GaN (gallium(III) nitride), Sb atom occupying a N lattice site, charge 0
functional: r2SCAN
remark: such values missed their lab check
initial-state ΔE$_{B}$(N 1s) w.r.t. perfect crystal (avg. of 3 atoms at r = 3.3 Å from defect center, lower-valued of 2 site types at this r): -0.10 eV
initial-state ΔE$_{B}$(N 1s) w.r.t. perfect crystal (avg. of 6 atoms at r = 3.3 Å from defect center, higher-valued of 2 site types at this r): -0.03 eV
initial-state ΔBE(N 1s) vs. defect-free crystal (single atom at r = 3.4 Å from defect center): -0.02 eV
initial-state ΔBE(N 1s) vs. defect-free crystal (single atom at r = 5.1 Å from defect center): 0.12 eV

beta-silicon nitride, Si antisite on the N site next to an Al atom occupying a Si lattice site, charge +2, on the N site with 3 Si at 1.73 Å
functional: r2SCAN
remark: such values missed their lab check
initial-state ΔBE(N 1s) vs. defect-free crystal (single atom at r = 1.4 Å from defect center): 2.26 eV
initial-state ΔBE(N 1s) vs. defect-free crystal (single atom at r = 1.9 Å from defect center): 0.88 eV
initial-state ΔBE(N 1s) vs. defect-free crystal (single atom at r = 2.0 Å from defect center): 0.43 eV
initial-state N 1s BE shift vs. pristine bulk (one atom at 3.0 Å from the defect center, lower-valued of 2 distinct environments there): 2.25 eV
initial-state N 1s core-level binding energy shift relative to the pristine crystal for an atom 3.0 Å from the defect center (higher value of 2 inequivalent site types at that distance): 2.93 eV
initial-state N 1s BE shift vs. pristine bulk (one atom at 4.2 Å from the defect center, lower-valued of 2 distinct environments there): 0.89 eV